compound	system	method	remark	energy referenced to the wurtzite polymorph [meV per formula unit]
Ca+Ge co-substituted rocksalt AlN (cation-site fractions: 16.7% Ca, 16.7% Ge)	zero pressure, one Al32Ca8Ge8N48 SQS	r²SCAN	the same calculation in r2SCAN+rVV10 missed its lab check	467.3
rock salt GaN with Ca on 25% of the cation sites and Ge on 25% of the cation sites	stress-free, one quasi-random Ga24Ca12Ge12N48 cell	PBEsol	the same calculation in r2SCAN+rVV10 missed its lab check	392.3
layered hexagonal (held flat) Al0.75Sc0.25N with Zn on 2.08% of the cation sites and Zr on 2.08% of the cation sites	stress-free, one quasi-random Al34Sc12ZrZnN48 cell	r2SCAN+rVV10	not checked against measurements	112.3